Computed values

NaLuO2 (R-3m) was studied in HSE06, where its κL along the highest-κL direction (BTE, HSE06, 300 K) equals 12.72 W/m·K.